Calculated properties

Ge$_{4}$Si$_{3}$C (11$\bar{2}$0) surface (space group P3m1), 9.4 Å thick layer by DFT (r2SCAN) → electron affinity χ 4.64 eV